Calculated properties

- CsCeHgBr6 [P312]: r2SCAN+rVV10 shifted to the HSE06 gap threshold energy for direct absorption of 1 per micrometer 5.22 eV, calculated onset–gap separation (E_onset − E_gap) 2.09 eV, threshold energy for direct absorption of 10 per micrometer 5.67 eV, coefficient of direct absorption for 589 nm light 0.00 per μm, theoretical maximum power conversion efficiency of a 0.5 μm thick solar cell from direct absorption 0.1 %
- tetragonal BaAuF₄ [I4/mcm]: r2SCAN shifted to the HSE06 gap threshold energy for direct absorption of 1 per micrometer 3.07 eV, calculated onset–gap separation (E_onset − E_gap) 0.09 eV, threshold energy for direct absorption of 10 per micrometer 3.07 eV, coefficient of direct absorption for 589 nm light 0.00 per μm, theoretical maximum power conversion efficiency of a 0.5 μm thick solar cell from direct absorption 0.8 %
- orthorhombic KNa₃Br₄ [Cmmm]: r2SCAN+rVV10 shifted to the HSE06 gap threshold energy for direct absorption of 1 per micrometer 5.41 eV, calculated onset–gap separation (E_onset − E_gap) 0.02 eV, threshold energy for direct absorption of 10 per micrometer 6.18 eV, coefficient of direct absorption for 589 nm light 0.00 per μm, theoretical maximum power conversion efficiency of a 0.5 μm thick solar cell from direct absorption 0.0 %
- triclinic C₁₈H₁₆CdN₁₄O₂ [P-1]: r2SCAN+rVV10 shifted to the HSE06 gap threshold energy for direct absorption of 1 per micrometer 4.34 eV, calculated onset–gap separation (E_onset − E_gap) 0.05 eV, threshold energy for direct absorption of 10 per micrometer 4.34 eV, coefficient of direct absorption for 589 nm light 0.00 per μm, theoretical maximum power conversion efficiency of a 0.5 μm thick solar cell from direct absorption 0.0 %
- tetragonal Li₂BaGeS₄ [I-42m]: r2SCAN shifted to the HSE06 gap threshold energy for direct absorption of 1 per micrometer 4.31 eV, calculated onset–gap separation (E_onset − E_gap) 1.06 eV, threshold energy for direct absorption of 10 per micrometer 4.72 eV, coefficient of direct absorption for 589 nm light 0.00 per μm, theoretical maximum power conversion efficiency of a 0.5 μm thick solar cell from direct absorption 0.1 %
- orthorhombic Np₂OF₈ [Immm]: r2SCAN+rVV10 shifted to the HSE06 gap threshold energy for direct absorption of 1 per micrometer 3.83 eV, calculated onset–gap separation (E_onset − E_gap) 0.26 eV, threshold energy for direct absorption of 10 per micrometer 4.25 eV, coefficient of direct absorption for 589 nm light 0.00 per μm, theoretical maximum power conversion efficiency of a 0.5 μm thick solar cell from direct absorption 0.3 %
- triclinic C₁₈H₁₄O₄ [P-1]: r2SCAN+rVV10 shifted to the HSE06 gap threshold energy for direct absorption of 1 per micrometer 3.17 eV, calculated onset–gap separation (E_onset − E_gap) 0.41 eV, threshold energy for direct absorption of 10 per micrometer 3.34 eV, coefficient of direct absorption for 589 nm light 0.00 per μm, theoretical maximum power conversion efficiency of a 0.5 μm thick solar cell from direct absorption 3.3 %
- hexagonal Eu₃WO₆(BO₃) [P6₃]: r2SCAN shifted to the HSE06 gap threshold energy for direct absorption of 1 per micrometer 3.27 eV, calculated onset–gap separation (E_onset − E_gap) 0.04 eV, threshold energy for direct absorption of 10 per micrometer 3.34 eV, coefficient of direct absorption for 589 nm light 0.00 per μm, theoretical maximum power conversion efficiency of a 0.5 μm thick solar cell from direct absorption 2.4 %
- triclinic C₂₀H₁₈N₂O₈ [P-1]: r2SCAN+rVV10 shifted to the HSE06 gap threshold energy for direct absorption of 1 per micrometer 3.42 eV, calculated onset–gap separation (E_onset − E_gap) 0.06 eV, threshold energy for direct absorption of 10 per micrometer 3.65 eV, coefficient of direct absorption for 589 nm light 0.00 per μm, theoretical maximum power conversion efficiency of a 0.5 μm thick solar cell from direct absorption 1.6 %
- trigonal Rb₂LiIrH₆ [P-3m1]: r2SCAN shifted to the HSE06 gap threshold energy for direct absorption of 1 per micrometer 4.98 eV, calculated onset–gap separation (E_onset − E_gap) 0.23 eV, threshold energy for direct absorption of 10 per micrometer 5.94 eV, coefficient of direct absorption for 589 nm light 0.00 per μm, theoretical maximum power conversion efficiency of a 0.5 μm thick solar cell from direct absorption 0.0 %
- triclinic Pb(HF)₂(AsF₆)₂ [P-1]: r2SCAN shifted to the HSE06 gap with spin–orbit coupling threshold energy for direct absorption of 1 per micrometer 7.09 eV, calculated onset–gap separation (E_onset − E_gap) 0.03 eV, threshold energy for direct absorption of 10 per micrometer 7.09 eV, coefficient of direct absorption for 589 nm light 0.00 per μm, theoretical maximum power conversion efficiency of a 0.5 μm thick solar cell from direct absorption 0.0 %
- monoclinic Al₂(PO₄)(OH)₃ [C2/m]: r2SCAN shifted to the HSE06 gap threshold energy for direct absorption of 1 per micrometer 8.53 eV, calculated onset–gap separation (E_onset − E_gap) 1.13 eV, threshold energy for direct absorption of 10 per micrometer 9.23 eV, coefficient of direct absorption for 589 nm light 0.00 per μm, theoretical maximum power conversion efficiency of a 0.5 μm thick solar cell from direct absorption 0.0 %
- triclinic C₁₆H₂₀N₂O₂ [P1]: r2SCAN+rVV10 shifted to the HSE06 gap threshold energy for direct absorption of 1 per micrometer 5.48 eV, calculated onset–gap separation (E_onset − E_gap) 0.04 eV, threshold energy for direct absorption of 10 per micrometer 5.59 eV, coefficient of direct absorption for 589 nm light 0.00 per μm, theoretical maximum power conversion efficiency of a 0.5 μm thick solar cell from direct absorption 0.0 %
- orthorhombic C₅H₄O₃ [P2₁2₁2₁]: r2SCAN+rVV10 shifted to the HSE06 gap threshold energy for direct absorption of 1 per micrometer 4.98 eV, calculated onset–gap separation (E_onset − E_gap) 0.00 eV, threshold energy for direct absorption of 10 per micrometer 5.04 eV, coefficient of direct absorption for 589 nm light 0.00 per μm, theoretical maximum power conversion efficiency of a 0.5 μm thick solar cell from direct absorption 0.0 %
- orthorhombic Li₂PbTeO₆ [Pnn2]: r2SCAN shifted to the HSE06 gap threshold energy for direct absorption of 1 per micrometer 3.62 eV, calculated onset–gap separation (E_onset − E_gap) 0.54 eV, threshold energy for direct absorption of 10 per micrometer 4.23 eV, coefficient of direct absorption for 589 nm light 0.00 per μm, theoretical maximum power conversion efficiency of a 0.5 μm thick solar cell from direct absorption 1.4 %
- monoclinic K₃Sr₂UO₆ [C2/m]: r2SCAN+U shifted to the HSE06 gap threshold energy for direct absorption of 1 per micrometer 4.20 eV, calculated onset–gap separation (E_onset − E_gap) 0.24 eV, threshold energy for direct absorption of 10 per micrometer 5.80 eV, coefficient of direct absorption for 589 nm light 0.00 per μm, theoretical maximum power conversion efficiency of a 0.5 μm thick solar cell from direct absorption 0.0 %
- Na2Zn2Si2O7 [Ama2]: r2SCAN shifted to the HSE06 gap threshold energy for direct absorption of 1 per micrometer 5.72 eV, calculated onset–gap separation (E_onset − E_gap) 0.41 eV, threshold energy for direct absorption of 10 per micrometer 6.45 eV, coefficient of direct absorption for 589 nm light 0.00 per μm, theoretical maximum power conversion efficiency of a 0.5 μm thick solar cell from direct absorption 0.0 %
- monoclinic TiC₂N₆H₁₂F₆ [C2/m]: r2SCAN+rVV10 shifted to the HSE06 gap threshold energy for direct absorption of 1 per micrometer 4.62 eV, calculated onset–gap separation (E_onset − E_gap) 0.23 eV, threshold energy for direct absorption of 10 per micrometer 7.20 eV, coefficient of direct absorption for 589 nm light 0.00 per μm, theoretical maximum power conversion efficiency of a 0.5 μm thick solar cell from direct absorption 0.0 %
- glaserite-type Na₃Fe(PO₄)₂: r2SCAN+U shifted to the HSE06 gap threshold energy for direct absorption of 1 per micrometer 3.87 eV, calculated onset–gap separation (E_onset − E_gap) 0.03 eV, threshold energy for direct absorption of 10 per micrometer 3.99 eV, coefficient of direct absorption for 589 nm light 0.00 per μm, theoretical maximum power conversion efficiency of a 0.5 μm thick solar cell from direct absorption 0.1 %
- orthorhombic ZnAlVO₄ [Imma]: r2SCAN+U shifted to the HSE06 gap threshold energy for direct absorption of 1 per micrometer 2.89 eV, calculated onset–gap separation (E_onset − E_gap) 0.13 eV, threshold energy for direct absorption of 10 per micrometer 2.91 eV, coefficient of direct absorption for 589 nm light 0.00 per μm, theoretical maximum power conversion efficiency of a 0.5 μm thick solar cell from direct absorption 5.5 %
- orthorhombic YScO₃ [Ibca]: r2SCAN shifted to the HSE06 gap threshold energy for direct absorption of 1 per micrometer 5.72 eV, calculated onset–gap separation (E_onset − E_gap) 0.10 eV, threshold energy for direct absorption of 10 per micrometer 6.30 eV, coefficient of direct absorption for 589 nm light 0.00 per μm, theoretical maximum power conversion efficiency of a 0.5 μm thick solar cell from direct absorption 0.0 %
- Li2Cr2O7·2H2O [C2/c]: r2SCAN shifted to the HSE06 gap threshold energy for direct absorption of 1 per micrometer 4.25 eV, calculated onset–gap separation (E_onset − E_gap) 0.14 eV, threshold energy for direct absorption of 10 per micrometer 4.39 eV, coefficient of direct absorption for 589 nm light 0.00 per μm, theoretical maximum power conversion efficiency of a 0.5 μm thick solar cell from direct absorption 0.0 %
- orthorhombic BiGaO₃ [Pnma]: r2SCAN shifted to the HSE06 gap threshold energy for direct absorption of 1 per micrometer 4.32 eV, calculated onset–gap separation (E_onset − E_gap) 0.32 eV, threshold energy for direct absorption of 10 per micrometer 4.38 eV, coefficient of direct absorption for 589 nm light 0.00 per μm, theoretical maximum power conversion efficiency of a 0.5 μm thick solar cell from direct absorption 0.0 %
- orthorhombic Mg₂TaN₃ [Cmc2₁]: r2SCAN shifted to the HSE06 gap threshold energy for direct absorption of 1 per micrometer 4.75 eV, calculated onset–gap separation (E_onset − E_gap) 0.58 eV, threshold energy for direct absorption of 10 per micrometer 5.13 eV, coefficient of direct absorption for 589 nm light 0.00 per μm, theoretical maximum power conversion efficiency of a 0.5 μm thick solar cell from direct absorption 0.0 %